* silanol-terminated alpha-quartz SiO2 (0001) surface, 9.7 OH nm⁻², all geminal, etch step (*O)2Si(OH)2 + HF(g) + HF(g) → (*O)2SiF(OH) + HF(g) + H2O(g) (HF replacing OH, with a second HF as the proton's relay), surface area of 1.44 nm² per cell: transition-state theory on RPBE//r2SCAN+rVV10 (remark: r2SCAN+rVV10 missed its lab check on barriers; the products lie above the transition state) log10 of the unimolecular rate constant in s⁻¹ at 25 °C, adsorbed state to transition state -2.0, log10 of the unimolecular rate constant in s⁻¹ at 250 °C, adsorbed state to transition state 3.8, log10 of the unimolecular rate constant in s⁻¹ at 600 °C, adsorbed state to transition state 6.8
* gas-phase reaction Bi(OMe)3 + H2O → Bi(OH)(OMe)2 + MeOH: transition-state theory on r2SCAN-D4//PBE0-D3(BJ) (remark: not checked against measurements; the barrier from the reactants' complex may be much higher) decadic logarithm of the rate per molecule (s⁻¹) at T = 200 °C with 100 Pa of the co-reactant 2.1, decadic logarithm of the rate per molecule (s⁻¹) at T = 300 °C with 100 Pa of the co-reactant 2.1, decadic logarithm of the rate per molecule (s⁻¹) at T = 400 °C with 100 Pa of the co-reactant 2.1
* cubic AlP, P-site F (FP), neutral, F relaxed off-center, resembling a vacancy-interstitial pair: PBEsol interatomic distance from F to each of its 2 nearest Al among the neighbours of F and of its original site 1.87 Å, longitudinal force constant between F and each of the 2 nearest Al atoms neighboring it or its starting site 3.9 eV/Å², interatomic distance between F and the 3rd through 4th nearest of the aluminum atoms neighboring it or its unrelaxed position 3.07 Å, radial force constant for the 3rd to 4th shortest F–Al contacts (counting Al atoms neighbouring F or its unrelaxed site) 0.2 eV/Å²
* amorphous mixed oxide of indium, gallium and zinc in the atomic proportions 5:1:3, In atom (bonded to 5 O; 3.94 Å from the defect) at an O vacancy holding one H (charge -1; as H on metal; the missing O was bonded to 3 In and 1 Zn; nearest metals In at 1.7 Å, Zn at 2.1 Å, In at 2.5 Å, In at 2.6 Å and In at 3.4 Å): r²SCAN (remark: not checked against measurements; a learned potential made the glass; it may ionize in a larger cell; metals trap two of the electrons, and in HSE06 such forms are almost never as stable as charge +1; without the cell's charged background, about 0.2 eV higher per unit of positive charge; with the core hole its sign may differ) In 1s binding energy shift in the initial-state approximation, relative to the In mean in the pristine film -0.43 eV, In 1s binding energy shift in the initial-state approximation, relative to the same atom without the defect -0.11 eV
* substitutional H on an O site in amorphous indium zinc oxide (In/Zn = 1/1), site average: r²SCAN (remark: a learned potential made the glass; not checked against measurements; the RPA puts such levels lower in energy; leaves out sites that trap nothing, so probably too deep for the whole film; some of its traps are shallow in r2SCAN, and may ionise in a larger cell) charge-state transition level (+/−) under the CBM -1.26 eV, depth of the ε(+1/-1) transition level below the CBM, after any downhill hop at each charge -1.32 eV
* CdTe (F-43m), 30° Shockley partials, dislocation with b = 1/6⟨112⟩ lying along ⟨110⟩ in the (111) slip plane, lowest-lying core structure located, periodic dipole model, 22 Å between cores: HSE06 on r2SCAN geometries (remark: this method missed its lab check) HOMO position above bulk E_v, both cores considered, bulk bandgap 1.52 eV 0.38 eV, LUMO energy above the bulk valence-band edge, both cores considered, with a bulk bandgap of 1.52 eV 1.46 eV
* a-Al3O3N, reaction Al-O + H2O → Al-OH + H-O of one molecule with one Al-O bond, at one 1.74 Å bond picked for a low transition state, with the attacked Al bonded to 3 O and 1 N, and the leaving O to 3 Al at angles of 117° and 126° to the bond, with the molecule beside it, before it reacts: r2SCAN+rVV10 (remark: a learned potential made the glass; other bonds change too) net Bader charge of the aluminum atom under attack 2.46 e, QTAIM charge of the leaving O atom -1.62 e, partial charge (Bader) on the molecule's O -1.44 e, Bader charge of the transferred hydrogen 0.65 e
* SiHI(ads) → SiH(ads) + I(ads) on Si-terminated tetragonal MoSi2(112): r2SCAN+rVV10//rev-vdW-DF2 (remark: not checked against measurements; the surface itself rearranges) reaction energy with each species adsorbed separately -0.40 eV